Calculated properties

HSE06-D3(BJ)//r2SCAN+rVV10 predicts that the etch step (*CH2)2(*O)SiF + H(g) → (*CH2)(*O)SiF• + *CH3 (H• breaking the Si-C back bond, from the C side; CH2 in place of two of the site's O neighbours) on hydroxylated α-cristobalite SiO₂(101) with 4.9 single silanols per nm² (surface unit cell of 1.63 nm²) (remark: not checked against measurements) has an E_ads before reaction (negative = bound) of -0.03 eV.

rev-vdW-DF2 predicts that a 5-layer-thick MoS₂ film stacked AbA-CaC-AcA-CbC-BcB (stacking listed bottom to top, anions in uppercase) (remark: not checked against measurements) has a mean electrostatic potential at the atomic positions in layer 2 referenced to that in layer 1 (bottom layer counted first) of 69.9 mV, a mean electrostatic potential at the atomic positions in layer 3 referenced to that in layer 2 (bottom layer counted first) of 0.2 mV, a mean electrostatic potential at the atomic positions in layer 4 referenced to that in layer 3 (bottom layer counted first) of -62.0 mV and a mean electrostatic potential at the atomic positions in layer 5 referenced to that in layer 4 (bottom layer counted first) of -10.3 mV.

ωB97M-V/C-PCM//B3LYP-D4 predicts that the aqueous-phase reaction between HCl and Ge(OH)₃(OGeH₃) forming GeH₃(OH) and GeCl(OH)₃ (purely implicit solvation in pure water, undissociated molecules at 1 M) (remark: checked against only a few measurements) has a ΔG of reaction (25 °C) of -21.4 kJ/mol.

ωB97M-V//ωB97X-D3(BJ) predicts that the gas-phase dissociative ionization e⁻ + Nb(OEt)5 → Nb(OEt)4⁺ + OEt + 2 e⁻ (remark: not checked against measurements; a structure keeps a stray imaginary mode) has a thermodynamic threshold (T = 0 K) of 8.61 eV.

r2SCAN meta-GGA gives vacancy-mediated Ni diffusion on the Zn sublattice in B4 zinc(II) oxide (path: the lowest for long-range travel within one plane, charge -2) (remark: not checked against measurements) a diffusion barrier of 0.96 eV.

DD-r2SCAN predicts that the Sc_Si defect in silicon-I (spin state with total moment 1 μB for defect charge 0 and 0 μB for defect charge -1) (remark: such values missed their lab check) has an effective phonon energy at charge 0, 0/-1 configuration coordinate of 13 meV, a relaxation energy in charge state -1, from the equilibrium geometry of charge state 0 of 0.21 eV, a Huang–Rhys S of the final charge state -1 after a vertical transition at the geometry of charge state 0 of 14, an effective phonon energy at charge -1, 0/-1 configuration coordinate of 15 meV and a PL band width W(0 K) for electron capture by the 0 state of 0.09 eV.

B2GP-PLYP-D3(BJ)//ωB97X-D3(BJ) gives the dissociative (e,2e) reaction of gas-phase Si(SiH₃)Cl leading to neutral Si(SiH₃) and the Cl⁺ ion (remark: not checked against measurements) a thermodynamic threshold (T = 0 K) of 17.14 eV.

LAK on r2SCAN geometries gives an O atom (neighbours Ga at 1.80 Å (which has 3 O), Zn at 1.94 Å (4 O), Zn at 1.96 Å (4 O); 3.21 Å from the defect) at an O vacancy (charge +1; the missing O was bonded to 1 In, 1 Ga and 2 Zn; nearest metals Zn at 1.8 Å, Ga at 1.9 Å, In at 2.2 Å, Zn at 2.4 Å and In at 3.4 Å) in amorphous oxide with a metal composition of In:Ga:Zn = 1:1:2 (remark: not checked against measurements; a learned potential made the glass; it may ionize in a larger cell; this form is never the stable one in HSE06) a ¹⁷O isotropic hyperfine coupling constant of -30.1 MHz, a smallest-magnitude principal component of the oxygen-17 hyperfine interaction of -17.0 MHz, a principal ¹⁷O hyperfine coupling constant of intermediate magnitude of -17.4 MHz and a largest-magnitude ¹⁷O A-tensor principal component of -55.8 MHz.

r2SCAN-D4//ωB97X-D3(BJ) predicts that the dissociative (e,2e) reaction of gas-phase AlH(SiH₃) leading to neutral Al(SiH₃) and the H⁺ ion (remark: not checked against measurements) has a thermodynamic threshold (T = 0 K) of 16.02 eV.

LC-ωPBE-D3(BJ)/SMD//B3LYP-D4 gives the aqueous cleavage of the In-P bond of In(OH)2(H2O)-PH2 (a cluster model of InP) by water (2 further explicit waters, in pure water, hydrolysis) (remark: this method missed its lab check; includes the metal's uptake of water; the metal may hold too few waters) a Gibbs free energy of the reactant complex relative to the separated reactants at 25 °C of -0.4 kJ/mol, a free energy of activation for step 1 (hydrogen transfer) relative to the separate reactants at 25 °C of 78.0 kJ/mol, a G_INT − ΣG(isolated reactants) at 25 °C for the intact-bond intermediate with nothing new on the metal apart from water of 27.0 kJ/mol, a Gibbs energy at 25 °C of the second transition state, where the indium–phosphorus bond breaks, referenced to infinitely separated reactants of 41.8 kJ/mol and a Gibbs free energy of the product complex relative to the separated reactants at 25 °C of 39.2 kJ/mol.

r2SCAN+rVV10//rev-vdW-DF2 predicts that the reaction Ir(acac)(CO)2(g) + 19/2 O3(g) → Ir(s) + 3 CO2(g) + 4 CO(g) + 19/2 O2(g) + 7/2 H2O(g) (acac: acetylacetonate) (remark: this method missed its lab check, putting depositions too far uphill) has an electronic energy of reaction of -32.49 eV, a ΔrG at 200 °C, pi = 1 bar for every gas of -39.29 eV, a ΔrG at 300 °C, pi = 1 bar for every gas of -40.68 eV and a ΔrG at 400 °C, pi = 1 bar for every gas of -42.04 eV.

DFT (PBEsol) gives the band of the symmetric C-H stretch of CH3 bonded to C (one mode per cell) at the reacting site after the step EtSH → SEt* + H* (EtSH dissociates at a bond to H) on adsorbate-free Co(0001) (0.8 nm² supercell) (remark: not checked against measurements; the product may have lower forms) an out-of-plane IR intensity per cell of 3.4 km/mol.

CCSD(T)//ωB97X-D3(BJ) predicts that dissociative ionization of gas-phase SbH₂ by electron impact to give SbH⁺ + H + 2e⁻ (remark: not checked against measurements) has a thermodynamic threshold (T = 0 K) of 11.20 eV.

LAK on r2SCAN geometries gives an In atom (with a share of the trapped electrons; neighbours O at 2.11, 2.18, 2.19 and 2.39 Å; nearest metal In at 2.72 Å; 3.56 Å from the defect) at interstitial H (charge -1; as a hydroxyl; nearest metals Ga at 2.4 Å, Zn at 2.6 Å, In at 2.8 Å, Zn at 3.3 Å and Zn at 3.4 Å) in amorphous InGaZnO₄ with a low mass density of 4.75 g cm⁻³ (remark: such values missed their lab check, which had only other elements; a learned potential made the glass; metals trap two of the electrons, and in HSE06 such forms are almost never as stable as charge +1; includes a lasting rearrangement of the glass) a QCC C_Q for In-115 of -307 MHz and an EFG asymmetry parameter η of 0.53.

HSE06 on r2SCAN geometries predicts that a Ga atom (neighbours O at 1.82, 1.82 and 1.86 Å; nearest metal In at 2.82 Å; 1.54 Å from the defect) at an O vacancy (charge +1; the missing O was bonded to 1 In and 2 Ga; nearest metals Ga at 1.5 Å, Ga at 2.1 Å, In at 2.2 Å, Ga at 3.4 Å and Ga at 3.4 Å) in amorphous In-Ga oxide (In:Ga = 1:2) (remark: not checked against measurements; a learned potential made the glass; this method's Ga and In couplings were 30 to 70% too small in two measured radicals; the isotropic part lacks core polarization; this form is never the stable one in HSE06) has a ⁶⁹Ga isotropic hyperfine coupling constant of 799 MHz, a smallest-magnitude ⁶⁹Ga A-tensor principal value of 735 MHz, a principal ⁶⁹Ga hyperfine coupling constant of intermediate magnitude of 740 MHz and a largest-magnitude ⁶⁹Ga A-tensor principal component of 923 MHz.

ωB97M-V without VV10//ωB97X-D3(BJ) gives gaseous SO2Br (name: bromodioxosulfur) a total dipole moment of 1.55 D.

r2SCAN meta-GGA gives the Au_Ga defect in wurtzite gallium(III) nitride (remark: this charge state isn't settled) a nearest-neighbour distance dNN of Au (neighbour: N), charge 0 of 2.12 Å and an Au displacement from the ideal lattice site, charge state 0 of 0.22 Å.

DFT-LDA predicts that Mn substituting for Ru at the Σ3 (112)[1-10] symmetric tilt grain boundary in CsCl-type RuAl (1.15 solute atoms per nm²) has a magnetic moment at the Mn solute site of 2.84 μB.

rev-vdW-DF2 predicts that an adlayer of CoCp on Co/Si-terminated CoSi2(110) (1.21 nm² cell) (remark: the program warned about an electronic state) has a work function for an areal density of 4.9 adsorbates per nm² of 4.34 eV and an average net Bader charge on each adsorbate at 4.9 nm^-2 of -0.33 e.

r2SCAN on HSE06 geometries predicts that the Hᵢ defect in theta-aluminium oxide (charge 0, spin 1/2, about Cs symmetry, nucleus: H with 1 O at 1.52 Å, part of the defect and with the most spin) (remark: this charge is never the stable one) has an A_iso(¹H) of 976 MHz, a ¹H dipolar hyperfine coupling T (A∥ = a_iso + 2T) of 8.43 MHz and a Voronoi spin population of the atom of 0.535 electrons.

r2SCAN on r2SCAN+rVV10 geometries predicts that reacted GeH4 (split into GeH3 (on Cu) and H (on Cu)) on adsorbate-free Cu(111) (θ = 1.14 nm⁻²) (remark: other products may be lower) has a Φ_(surface+adsorbate) of 4.69 eV.

r2SCAN-D4//ωB97X-D3(BJ) predicts that the gas-phase ion-pair formation e⁻ + Si(OMe)3(OtBu) → Si(OMe)3⁺ + OtBu⁻ + e⁻ (remark: not checked against measurements) has a thermodynamic threshold (T = 0 K) of 9.58 eV.

ωB97M-V//r2SCAN+rVV10 predicts that the reaction O-H* + PCl3 → O-PCl2* + HCl on amorphous HfO2 with 6.7 OH per nm² (1.19 nm² cell) (remark: not checked against measurements; one patch of a glass that a learned potential made; other bonds change too) has an overall energy change of reaction from isolated reactants to isolated products of -0.34 eV.

r2SCAN+rVV10 on r2SCAN geometries predicts that cleavage along the (0001) plane of molybdenum phosphide in P6̄m2, hexagonal (WC-type, stepped cleavage, 3.24 × 5.60 Å surface cell) (remark: not checked against measurements) has a relaxed W_sep (two-surface total, lowest-energy r2SCAN geometry found) of 5.73 J/m².